With HSE06 with PBE spin-orbit shift and PBE potential alignment, we obtain for the AlAs/GaAs heterostructure with a cation-first interface and −0.5% strain in GaAs (remark: positive if it keeps its carrier in the second material) a valence band offset of 0.528 eV and a conduction band offset of 0.0941 eV.